Computed values

At the r²SCAN+rVV10 level, the reaction Si-H* + Sn(NMe2)4 → Si-Sn(NMe2)3* + HNMe2 (ligand exchange on a hydrogen-ended surface) on Si0.5Ge0.5(100)-(2×1), with one H on each dimer atom (1.22 nm² cell) (remark: one random arrangement of the alloy) shows a Sn-Si internuclear distance across the new bond in the optimized product structure of 2.62 angstrom.